First-principles data

An oxygen monovacancy (V_O) in brookite titanium dioxide [Pbca, no. 61] (site 8c at 0.18 0.51 0.35, in the growth that favours it most) was studied in r2SCAN with HSE06 band edges (remark: further charges may be stable), where its formation energy with Fermi level at valence band top (charge +2) equals -5.63 eV, its formation energy with Fermi level at valence band top (charge +1) equals -1.79 eV and its formation energy with Fermi level at valence band top (charge 0) equals 2.08 eV.
A (100) slab of bismuth niobium oxide Bi₅Nb₃O₁₅ [Pnc2, no. 30] (outermost layer a half layer of Bi, subsurface O, from the bulk band edges) was studied in r2SCAN+rVV10, where its electron affinity equals 3.8 eV.